Calculated properties

[DFT-r2SCAN] Sn3CdZnO8 [Cm], +1% uniaxial strain along [010]: distance from Sn to its farthest first-shell neighbor = 2.119 angstrom, average transverse strain = -0.275 %
[DFT-r2SCAN] LiCaP [P-62m]: E_f = -1.2 eV/atom
[DFT-HSE06] zinc-blende CdSe [F-43m], -1% biaxial strain in the (110) plane: calculated Eg = 1.5 eV [experiment: unstrained CdSe (zincblende, F-43m): band gap 1.7 eV (300 K)]
[DFT-r2SCAN] MnZnO3 [R-3] (remark: without LO-TO splitting): top zone-centre optical mode = 688 cm⁻¹
[DFT-HSE06] AlIr2ZrY [F222]: calculated Eg = 0.0 eV
[optB86b-vdW] A15 Fe [Pm-3n], +2.4% biaxial strain in the (001) plane: D(E) averaged from about 0.2 eV below to about 0.2 eV above EF = 1.160 states/eV per atom, spin polarization near the Fermi level = -24.46 %, maximum local spin moment = 2.447 Bohr magnetons [experiment: unstrained Fe (γ, Fm-3m): ordered moment 0.7 μB (for Fe, neutron diffraction)]
[DFT-HSE06] Rb3KBrCl3F4 [Amm2] (remark: doubtful: it includes the strain energy of another functional's geometry): ΔH_mix relative to KRb3Cl4F4 (Amm2) and KRb3Br4F4 (Amm2) = -1.438 meV per atom
[PET-OMAD-S (machine-learned potential)] Sn2PbZnP3Sb [P1], +1% biaxial strain in the (100) plane, other dimensions held: strain-induced change in total energy = 1.620 meV per atom, average in-plane stress (σxx + σyy)/2 (tensile > 0) = 0.942 GPa
[DFT-PBEsol] Sn2Si3Ge3 [Cm]: GH = 43.46 GPa, VRH Young's modulus = 107.4 GPa, maximum zone-centre vibrational frequency of the computational cell = 456.9 cm⁻¹, ΔH_mix relative to SnSi3 (Cm) and SnGe3 (Cm) = -4.695 meV per atom, Poisson's ratio νH in the Hill approximation = 0.235, empirically estimated Vickers hardness = 6.563 GPa
[PET-OMAD-S (machine-learned potential)] GaCdSbSe [R3m], -1% biaxial strain in the (0001) plane: cell volume per atom = 28 Å³/atom
[MS0] BaSi2 [C2/m]: D(E) averaged from about 0.2 eV below to about 0.2 eV above EF = 0.320 states/eV per atom, energy relative to the P-3m1 phase = 88.65 meV per atom
[DFT-r2SCAN] PdV8 [I4/mmm], at 3 GPa (remark: without LO-TO splitting): top zone-centre optical mode = 338 cm⁻¹
[MACE-MPA-0 (machine-learned potential)] PbZrO4 [I41md] (remark: without LO-TO splitting): top zone-centre optical mode = 666 cm⁻¹
[DFT-r2SCAN] Ga5PAs2Sb2 [R3m]: E_f = -0.3 eV/atom
[DFT-PBEsol] InCu2Ag [Ama2]: electron-phonon resistivity at 300 K = 6 μΩ cm
[r2SCAN+rVV10] BiHgSb [P3m1]: D(E) averaged from about 0.4 eV below to about 0.4 eV above EF = 0.317 states/eV per atom, ΔH_mix relative to HgSb2 (P-3m1) and HgBi2 (P-3m1) = -1.566 meV per atom
[PET-OMAD-S+D3(BJ) (machine-learned potential)] GeCl3 [R-3], on the lattice of SiCl3 (remark: without LO-TO splitting): top zone-centre optical mode = 424 cm⁻¹
[PET-OMat-S (machine-learned potential)] Mo3Cu [Pm-3n] (remark: without LO-TO splitting): top zone-centre optical mode = 260 cm⁻¹
[DFT-PBEsol] chalcopyrite BeGeN2, +1.6% biaxial strain in the (100) plane, other dimensions held: strain-induced change in total energy = 6.083 meV per atom, average in-plane stress (σxx + σyy)/2 (tensile > 0) = 7.114 GPa
[DFT-r2SCAN] MoTa2Ti2 [P-1]: cell volume per atom = 17 Å³/atom
[DFT-PBEsol] In3GaAs3Sb [Cm] (remark: without LO-TO splitting): top zone-centre optical mode = 242 cm⁻¹
[BEEF-vdW] TaIr5Al4 [P4/mmm]: E_f = -0.9 eV/atom
[DFT-PBEsol] La2Y2O4TeSe [Amm2], -1% biaxial strain in the (001) plane: cell volume per atom = 19 Å³/atom
[DFT-PBEsol] Zn2SnMgTe4 [C2/m], on the lattice of CdSnZn2Te4: min. optical phonon freq. at Γ (imag. as negative) = 52.92 cm⁻¹